Calculated properties

1. monoclinic CsNa₂TaSe₃O in #8, under 1 GPa: r2SCAN meta-GGA (remark: doubtful) effective mass of electrons 2.02 m₀